Relaxed structures from a DFT study of a free-standing (001) film of 6 cation layers cut from antipolar orthorhombic (Pbca) HfO2; indexed on a 10.0 × 5.2 × 5.0 Å cell, bare, doped with 1 La for Hf and 1 interstitial H per 52 Å² cell

They can include metastable forms, forms that only their symmetry keeps from distorting, and reference structures, such as a clean host or a free molecule. Many lattices were held, and may come from another functional. Learned potentials proposed many of the starting structures, and made any amorphous part.

A film (1 H, 23 Hf, 1 La and 48 O atoms), relaxed in r2SCAN+rVV10:
73
Lattice="5.2154 0 0 0 9.9764 0 0 0 30.5" pbc="T T F"
O 1.563 2.032 7.017
O 4.169 2.936 7.016
Hf 5.129 1.515 7.976
Hf 2.521 3.455 7.976
O 3.836 0.014 8.774
O 1.229 4.958 8.773
O 3.73 5.115 8.865
O 1.122 9.833 8.867
O 1.033 2.432 9.475
O 3.641 2.54 9.475
Hf 2.454 0.888 10.033
Hf 5.062 4.085 10.032
Hf 2.442 6.072 10.116
Hf 5.05 8.878 10.117
O 0.621 7.058 10.641
O 3.228 7.892 10.64
O 4.019 0.224 11.362
O 1.412 4.75 11.362
O 3.878 5.237 11.4
O 1.271 9.713 11.402
O 2.027 2.041 12.025
O 4.635 2.933 12.027
Hf 0.226 6.139 12.605
Hf 2.835 8.812 12.607
Hf 0.239 1.208 12.663
Hf 2.846 3.766 12.661
O 2.001 7.069 13.22
O 4.61 7.884 13.217
O 3.904 0.224 13.874
O 1.297 4.752 13.875
O 4.026 5.219 13.902
O 1.42 9.734 13.906
O 0.7 2.084 14.555
O 3.306 2.891 14.556
Hf 2.479 6.112 15.118
Hf 5.091 8.838 15.115
Hf 2.479 1.127 15.182
Hf 5.086 3.849 15.177
O 3.32 7.87 15.75
O 0.709 7.08 15.754
O 4.028 0.225 16.387
O 1.415 4.747 16.394
O 3.905 5.215 16.419
O 1.295 9.737 16.426
O 2.001 2.075 17.078
O 4.612 2.896 17.065
Hf 0.245 6.185 17.645
Hf 2.845 8.75 17.633
Hf 0.217 1.153 17.692
Hf 2.836 3.828 17.688
O 2.018 7.046 18.298
O 4.626 7.895 18.327
O 3.883 0.218 18.883
O 1.283 4.746 18.907
O 4.015 5.225 18.934
O 1.408 9.717 18.94
O 0.627 2.071 19.632
O 3.248 2.866 19.581
Hf 2.442 1.096 20.128
Hf 5.043 3.895 20.166
Hf 2.453 5.886 20.313
Hf 5.076 8.982 20.255
O 1.124 7.45 20.938
O 3.698 7.511 20.954
O 3.737 0.144 21.382
O 1.137 4.776 21.445
O 1.199 0.01 21.548
O 3.771 4.85 21.481
Hf 2.509 8.557 22.252
La 5.123 6.294 22.821
H 4.771 9.344 23.323
O 1.916 7.13 23.455
O 4.237 8.557 23.484

A film (1 H, 23 Hf, 1 La and 48 O atoms), relaxed in r2SCAN+rVV10:
73
Lattice="5.2154 0 0 0 9.9764 0 0 0 31.5" pbc="T T F"
O 1.562 2.051 7.012
O 4.17 2.956 7.012
Hf 5.128 1.533 7.971
Hf 2.521 3.474 7.971
O 3.835 0.031 8.768
O 1.227 4.975 8.768
O 3.729 5.132 8.862
O 1.121 9.85 8.861
O 1.032 2.449 9.47
O 3.64 2.557 9.47
Hf 2.453 0.904 10.027
Hf 5.061 4.101 10.028
Hf 2.441 6.088 10.112
Hf 5.049 8.894 10.112
O 0.62 7.075 10.637
O 3.228 7.908 10.636
O 4.018 0.24 11.358
O 1.411 4.765 11.357
O 3.877 5.253 11.397
O 1.27 9.729 11.396
O 2.027 2.056 12.021
O 4.634 2.949 12.019
Hf 0.226 6.155 12.602
Hf 2.834 8.828 12.602
Hf 0.238 1.224 12.657
Hf 2.846 3.782 12.657
O 2.001 7.085 13.215
O 4.607 7.896 13.22
O 3.904 0.238 13.872
O 1.296 4.768 13.87
O 4.027 5.234 13.9
O 1.418 9.748 13.899
O 0.699 2.101 14.549
O 3.308 2.907 14.548
Hf 2.483 6.13 15.11
Hf 5.087 8.857 15.116
Hf 2.478 1.142 15.174
Hf 5.086 3.865 15.177
O 0.717 7.102 15.754
O 3.32 7.884 15.759
O 4.023 0.244 16.391
O 1.419 4.77 16.384
O 3.903 5.233 16.42
O 1.297 9.754 16.417
O 2.004 2.097 17.058
O 4.609 2.917 17.067
Hf 0.237 6.218 17.632
Hf 2.853 8.783 17.646
Hf 0.227 1.168 17.684
Hf 2.826 3.841 17.686
O 4.62 7.918 18.311
O 2.006 7.086 18.35
O 3.892 0.245 18.902
O 1.279 4.776 18.879
O 4.013 5.253 18.93
O 1.407 9.744 18.932
O 0.644 2.132 19.569
O 3.239 2.918 19.616
Hf 5.047 3.904 20.123
Hf 2.433 1.102 20.157
Hf 2.458 5.982 20.266
Hf 5.064 9.077 20.308
O 1.098 7.466 21.036
O 3.741 7.517 20.957
O 3.743 0.207 21.435
O 1.112 4.878 21.378
O 1.15 0.162 21.47
O 3.795 4.964 21.514
Hf 5.07 6.39 22.277
La 2.5 8.677 22.799
O 4.383 7.733 23.548
O 1.512 6.435 23.595
H 1.213 6.634 24.488

A film (1 H, 23 Hf, 1 La and 48 O atoms), relaxed in r2SCAN+rVV10:
73
Lattice="5.2154 0 0 0 9.9764 0 0 0 30.2" pbc="T T F"
O 1.552 2.045 6.977
O 4.16 2.952 6.976
Hf 5.118 1.529 7.935
Hf 2.51 3.47 7.934
O 3.824 0.03 8.734
O 1.216 4.97 8.731
O 3.716 5.131 8.822
O 1.109 9.845 8.825
O 1.019 2.445 9.435
O 3.627 2.555 9.435
Hf 2.441 0.9 9.99
Hf 5.049 4.1 9.988
Hf 2.429 6.087 10.075
Hf 5.036 8.889 10.077
O 0.604 7.067 10.592
O 3.213 7.908 10.593
O 4.005 0.237 11.325
O 1.398 4.762 11.321
O 3.865 5.249 11.356
O 1.257 9.726 11.36
O 2.015 2.052 11.987
O 4.622 2.945 11.989
Hf 0.226 1.218 12.619
Hf 2.833 3.781 12.618
Hf 0.212 6.153 12.562
Hf 2.822 8.828 12.569
O 1.998 7.072 13.151
O 4.603 7.905 13.16
O 3.893 0.242 13.845
O 1.287 4.764 13.838
O 4.013 5.229 13.853
O 1.403 9.744 13.865
O 0.695 2.099 14.51
O 3.301 2.9 14.518
Hf 2.459 1.141 15.137
Hf 5.077 3.856 15.125
Hf 2.472 6.151 15.059
Hf 5.067 8.844 15.077
O 0.658 7.055 15.648
O 3.262 7.933 15.654
O 4.014 0.259 16.38
O 1.419 4.753 16.368
O 3.882 5.218 16.357
O 1.263 9.757 16.39
O 2.015 2.094 17.035
O 4.633 2.921 17.045
Hf 0.237 6.14 17.546
Hf 2.851 3.815 17.65
Hf 2.86 8.89 17.603
Hf 0.228 1.177 17.708
O 4.523 7.827 18.134
O 1.936 7.136 18.156
O 4.062 5.209 18.835
O 3.928 0.304 18.938
O 1.378 4.715 18.937
O 1.499 9.886 18.877
O 0.731 2.166 19.642
O 3.351 2.931 19.684
Hf 2.578 6.142 19.963
Hf 2.48 1.176 20.198
Hf 5.084 3.935 20.235
La 0.017 8.737 20.308
O 2.79 8.074 20.589
O 0.655 6.424 20.652
O 3.633 5.352 21.44
O 1.427 0.137 21.705
O 3.862 0.527 21.773
H 4.779 0.781 21.986
O 0.616 4.111 22.059
Hf 0.142 6.027 22.497
Hf 2.67 8.634 22.488
O 4.469 7.89 22.684
O 1.709 7.097 23.224

A film (1 H, 23 Hf, 1 La and 48 O atoms), relaxed in r2SCAN+rVV10:
73
Lattice="5.2154 0 0 0 9.9764 0 0 0 30.3" pbc="T T F"
O 1.534 2.029 6.999
O 4.141 2.937 6.999
Hf 5.098 1.513 7.957
Hf 2.49 3.454 7.957
O 3.805 0.014 8.757
O 1.196 4.956 8.755
O 3.696 5.116 8.846
O 1.089 9.829 8.849
O 0.999 2.43 9.456
O 3.606 2.539 9.457
Hf 2.421 0.886 10.014
Hf 5.029 4.084 10.012
Hf 2.408 6.071 10.098
Hf 5.016 8.874 10.1
O 0.585 7.054 10.621
O 3.193 7.892 10.618
O 3.985 0.221 11.348
O 1.377 4.748 11.346
O 3.845 5.234 11.38
O 1.236 9.71 11.384
O 1.994 2.036 12.002
O 4.603 2.93 12.005
Hf 0.208 1.205 12.641
Hf 2.813 3.764 12.641
Hf 0.192 6.134 12.591
Hf 2.801 8.812 12.588
O 1.972 7.064 13.191
O 4.574 7.882 13.192
O 3.875 0.218 13.869
O 1.267 4.747 13.864
O 3.99 5.213 13.877
O 1.387 9.725 13.89
O 0.683 2.081 14.525
O 3.287 2.873 14.523
Hf 5.053 3.833 15.148
Hf 2.448 6.132 15.092
Hf 5.052 8.829 15.096
Hf 2.445 1.121 15.161
O 0.634 7.043 15.689
O 3.272 7.889 15.748
O 4.009 0.228 16.411
O 1.391 4.731 16.397
O 3.84 5.189 16.379
O 1.242 9.735 16.423
O 2.026 2.066 17.039
O 4.631 2.892 17.041
Hf 0.218 6.09 17.581
Hf 0.237 1.182 17.747
Hf 2.845 3.776 17.697
Hf 2.845 8.909 17.655
O 1.681 7.308 18.215
O 4.209 7.559 18.44
O 4.122 5.078 18.821
O 1.459 4.782 18.948
O 1.518 9.922 18.911
O 3.975 0.263 18.959
O 0.8 2.204 19.638
O 3.413 2.897 19.739
Hf 2.738 6.295 19.836
Hf 2.528 1.162 20.251
Hf 5.144 3.949 20.282
La 0.077 8.713 20.364
O 0.844 6.43 20.705
O 2.797 8.185 20.651
O 3.729 5.491 21.356
O 1.46 0.19 21.768
O 3.924 0.555 21.809
H 4.846 0.803 22.016
O 0.583 4.106 22.136
Hf 0.241 6.064 22.512
Hf 2.726 8.683 22.552
O 4.529 7.913 22.681
O 1.765 7.153 23.301

A film (1 H, 23 Hf, 1 La and 48 O atoms), relaxed in r2SCAN+rVV10:
73
Lattice="5.2154 0 0 0 9.9764 0 0 0 30.5" pbc="T T F"
O 1.547 2.076 6.983
O 4.154 2.983 6.982
Hf 5.112 1.559 7.941
Hf 2.505 3.5 7.941
O 3.818 0.058 8.738
O 1.211 5 8.74
O 3.712 5.159 8.832
O 1.104 9.876 8.831
O 1.015 2.476 9.44
O 3.623 2.583 9.44
Hf 2.436 0.931 9.996
Hf 5.044 4.128 9.998
Hf 2.423 6.115 10.082
Hf 5.03 8.92 10.081
O 0.602 7.101 10.608
O 3.208 7.936 10.602
O 4 0.266 11.326
O 1.393 4.793 11.329
O 3.86 5.281 11.366
O 1.251 9.756 11.365
O 2.01 2.083 11.993
O 4.619 2.976 11.99
Hf 0.221 1.25 12.628
Hf 2.831 3.809 12.627
Hf 0.208 6.177 12.574
Hf 2.812 8.855 12.568
O 1.979 7.113 13.19
O 4.586 7.922 13.179
O 3.887 0.262 13.836
O 1.282 4.79 13.845
O 4.007 5.261 13.869
O 1.401 9.775 13.868
O 0.683 2.12 14.526
O 3.295 2.93 14.512
Hf 2.469 1.167 15.141
Hf 5.073 3.894 15.141
Hf 2.457 6.164 15.091
Hf 5.068 8.86 15.072
O 0.67 7.107 15.708
O 3.299 7.904 15.731
O 4 0.239 16.351
O 1.398 4.799 16.377
O 3.89 5.258 16.383
O 1.288 9.755 16.385
O 1.999 2.13 17.025
O 4.59 2.918 17.003
Hf 0.217 1.166 17.585
Hf 2.846 3.894 17.63
Hf 0.229 6.242 17.638
Hf 2.835 8.8 17.638
O 1.974 7.082 18.225
O 4.592 7.959 18.344
O 3.84 0.344 18.875
O 1.257 4.673 18.901
O 4.079 5.21 18.897
O 1.425 9.777 18.943
O 0.581 2.01 19.458
O 3.3 2.989 19.591
Hf 5.105 3.767 20.096
Hf 2.386 1.259 20.188
Hf 5.064 9.258 20.245
La 2.507 5.835 20.503
O 1.028 7.707 20.997
O 3.739 7.756 21.031
O 3.715 0.324 21.443
O 1.533 3.321 21.45
O 1.206 0.193 21.574
O 4.651 5.135 21.648
Hf 2.55 8.735 22.337
H 1.298 3.292 22.383
Hf 5.122 6.919 22.548
O 1.744 7.004 23.21
O 4.135 8.296 23.518

A film (1 H, 23 Hf, 1 La and 48 O atoms), relaxed in r2SCAN+rVV10:
73
Lattice="5.2154 0 0 0 9.9764 0 0 0 30.4" pbc="T T F"
O 1.597 2.02 6.996
O 4.204 2.931 6.99
Hf 2.553 3.45 7.945
Hf 5.159 1.509 7.953
O 1.26 4.949 8.741
O 3.866 0.011 8.754
O 3.76 5.116 8.832
O 1.149 9.829 8.849
O 3.668 2.541 9.449
O 1.058 2.43 9.451
Hf 2.483 0.886 10.009
Hf 5.09 4.086 9.998
Hf 2.472 6.077 10.078
Hf 5.077 8.879 10.106
O 0.645 7.047 10.582
O 3.252 7.894 10.616
O 4.046 0.237 11.339
O 1.437 4.757 11.335
O 3.898 5.237 11.368
O 1.308 9.716 11.384
O 2.053 2.059 11.99
O 4.652 2.945 12.012
Hf 0.246 6.154 12.549
Hf 0.27 1.219 12.633
Hf 2.863 3.774 12.633
Hf 2.874 8.82 12.6
O 4.696 7.932 13.106
O 2.019 7.07 13.19
O 3.939 0.264 13.851
O 1.303 4.778 13.862
O 4.056 5.238 13.879
O 1.472 9.763 13.885
O 0.724 2.133 14.51
O 3.307 2.928 14.556
Hf 5.088 3.847 15.148
Hf 2.5 6.103 15.072
Hf 5.115 8.887 15.067
Hf 2.492 1.163 15.193
O 3.445 7.826 15.463
O 0.87 7.193 15.967
O 4.012 0.284 16.363
O 1.438 4.701 16.389
O 3.917 5.233 16.433
O 1.168 9.919 16.359
O 4.623 2.93 17.101
O 2.004 2.09 17.166
La 2.665 8.631 17.604
Hf 2.852 3.812 17.745
Hf 0.332 5.942 17.684
Hf 0.158 1.17 17.75
O 2.06 6.665 18.478
O 4.799 7.725 18.526
O 3.91 0.27 19.026
O 1.259 4.5 18.989
O 4.07 5.157 19.032
O 1.287 9.823 19.068
H 4.259 7.272 19.206
O 3.233 2.89 19.728
O 0.6 2.054 19.858
Hf 2.433 1.098 20.258
Hf 5.026 3.831 20.324
Hf 2.423 5.801 20.376
Hf 5.068 9.185 20.466
O 3.621 7.525 20.847
O 1.039 7.443 20.958
O 1.101 4.832 21.547
O 3.687 0.167 21.578
O 3.826 4.999 21.651
O 1.234 9.974 21.695
Hf 5.141 6.497 22.425
Hf 2.494 8.424 22.396
O 4.178 7.95 23.315
O 1.56 7.015 23.41

A film (1 H, 23 Hf, 1 La and 48 O atoms), relaxed in r2SCAN+rVV10:
73
Lattice="5.2154 0 0 0 9.9764 0 0 0 30.5" pbc="T T F"
O 1.56 1.955 7.013
O 4.167 2.859 7.012
Hf 5.127 1.439 7.974
Hf 2.518 3.38 7.968
O 1.225 4.883 8.757
O 3.726 5.047 8.848
O 3.833 9.921 8.777
O 1.117 9.761 8.87
O 1.027 2.361 9.471
O 3.635 2.472 9.475
Hf 2.449 0.817 10.033
Hf 5.058 4.018 10.015
Hf 2.441 6.006 10.099
Hf 5.043 8.808 10.124
O 0.612 6.978 10.607
O 3.22 7.824 10.632
O 1.406 4.682 11.347
O 4.013 0.161 11.366
O 3.87 5.162 11.382
O 1.271 9.642 11.406
O 2.017 1.978 12.02
O 4.624 2.866 12.045
Hf 0.218 6.081 12.572
Hf 2.835 8.749 12.618
Hf 0.235 1.137 12.662
Hf 2.831 3.701 12.65
O 2.004 6.988 13.183
O 4.648 7.85 13.154
O 3.896 0.183 13.884
O 1.277 4.697 13.865
O 4.022 5.157 13.881
O 1.428 9.679 13.912
O 0.692 2.038 14.555
O 3.28 2.838 14.575
Hf 5.066 3.776 15.142
Hf 2.483 6.061 15.084
Hf 5.058 8.786 15.107
Hf 2.459 1.074 15.207
O 3.359 7.792 15.563
O 0.773 7.057 15.822
O 3.977 0.229 16.408
O 1.424 4.623 16.377
O 3.905 5.141 16.408
O 1.152 9.819 16.399
O 4.611 2.876 17.136
O 1.98 2.045 17.236
Hf 0.302 5.917 17.596
Hf 0.124 1.097 17.707
Hf 2.847 3.791 17.75
La 2.65 8.681 17.809
O 2.118 6.576 18.278
O 4.955 7.81 18.253
O 1.265 4.519 19.001
O 4.101 5.221 18.995
O 3.955 0.396 19.131
H 4.575 7.559 19.122
O 1.268 0.027 19.203
O 3.287 3.013 19.77
Hf 2.518 5.942 20.229
Hf 2.449 1.271 20.367
O 0.636 2.179 20.386
Hf 5.083 3.964 20.386
O 3.456 7.878 20.433
Hf 5.067 9.375 20.677
O 1.053 7.481 20.946
O 1.279 4.951 21.549
O 3.961 5.322 21.606
O 3.702 0.416 21.718
O 1.319 0.06 21.851
Hf 2.592 8.526 22.262
Hf 0.247 6.49 22.52
O 4.487 8.183 22.783
O 1.83 7.167 23.488

A film (1 H, 23 Hf, 1 La and 48 O atoms), relaxed in r2SCAN+rVV10:
73
Lattice="5.2154 0 0 0 9.9764 0 0 0 30.4" pbc="T T F"
O 1.535 2.041 6.983
O 4.166 2.998 7.086
Hf 5.118 1.528 7.981
Hf 2.46 3.466 7.978
O 1.197 5.01 8.717
O 3.816 0.033 8.771
O 3.647 5.2 8.812
O 1.094 9.864 8.885
O 1.007 2.486 9.435
O 3.577 2.581 9.52
Hf 5.003 4.188 9.897
Hf 2.427 0.882 10.046
Hf 5.014 8.848 10.09
Hf 2.399 6.088 10.163
O 0.59 7.063 10.596
O 3.224 7.875 10.69
O 1.238 4.798 11.347
O 4.044 0.189 11.383
O 3.89 5.258 11.375
O 1.245 9.513 11.425
O 2.02 1.713 11.939
O 4.83 2.807 11.971
H 0.257 3.48 12.227
Hf 0.295 0.957 12.712
Hf 0.149 6.201 12.654
Hf 2.827 8.821 12.659
La 2.712 3.648 12.806
O 1.989 7.091 13.241
O 4.604 7.946 13.312
O 3.888 0.269 13.975
O 1.161 4.931 14.032
O 4.01 5.301 14.044
O 1.41 9.708 14.015
O 0.85 2.213 14.469
O 3.428 2.865 14.965
Hf 2.477 6.164 15.213
Hf 2.475 1.136 15.338
Hf 5.11 3.915 15.35
Hf 5.068 8.855 15.263
O 0.708 7.136 15.892
O 3.289 7.931 15.852
O 4.039 0.267 16.532
O 1.459 4.795 16.522
O 1.288 9.782 16.547
O 3.925 5.27 16.557
O 2.006 2.096 17.229
O 4.687 2.965 17.313
Hf 2.861 3.848 17.809
Hf 0.254 6.226 17.775
Hf 2.847 8.781 17.776
Hf 0.229 1.182 17.862
O 2.037 7.065 18.418
O 4.637 7.952 18.393
O 3.882 0.266 19.043
O 1.293 4.745 19.022
O 4.031 5.243 19.068
O 1.421 9.763 19.075
O 0.628 2.075 19.831
O 3.236 2.924 19.795
Hf 2.456 1.107 20.332
Hf 5.062 3.909 20.302
Hf 2.468 5.892 20.399
Hf 5.074 9.093 20.412
O 1.042 7.436 20.957
O 3.653 7.548 20.958
O 3.744 0.146 21.579
O 1.134 4.858 21.559
O 3.852 5.018 21.654
O 1.244 9.955 21.669
Hf 5.145 6.514 22.454
Hf 2.537 8.455 22.463
O 1.582 7.026 23.413
O 4.189 7.938 23.417
